Calculations on rhombohedral LaYAl2O6 (R32, no. 155) ((0001)-plane biaxial strain: -2.4%, cell clamped out of plane) with DFT (PBE) (remark: doubtful) yield a mean electron mass of 1.14 electron masses.
With DFT (r2SCAN), we obtain for merenskyite (palladium ditelluride) (at p = 6 GPa) a lattice constant a of 3.998 Å, a lattice constant c of 4.985 Å, a density of 8.704 g/cm³, a mean distance to the nearest neighbour of 2.685 Å, a shortest distance from Te to its first shell of neighbours of 2.685 Å and a longest distance from Te to its first shell of neighbours of 2.685 Å. When PdTe2 (CdI2 type, P-3m1) at ambient pressure is measured, a = 4.036, c = 5.13 Å (polycrystal) and the density is 8.29 g/cm³ (polycrystal).